| Formula | Symmetry | Functional | Mass density [g/cm^3] | Energy relative to the most stable decomposition products [meV/atom] | Cohesive energy [eV/atom] |
|---|---|---|---|---|---|
| tetragonal PtBe2Se3 | No. 115 | r2SCAN | 6.67 | 26 | 4.22 |